First-principles data

We ran SCAN on Sr2CaSnO (P4/mmm) (remark: doubtful: the cell and its end members may not have kept one structure) and found that its energy of mixing from Ca3SnO and Sr3SnO in the Pm-3m structure is 22.33 meV/atom.